| crystal | system | method | remark | minimum segregation energy over all sites, relative to the most stable bulk Ru site (negative if bound) [eV] |
|---|---|---|---|---|
| intergranular Ta in hcp Ru (Σ7 (0001) twist boundary) | number of solute atoms per unit GB area = 0.75 nm⁻² | GGA-PBEsol | the same calculation in r2SCAN missed its lab check | -0.35 |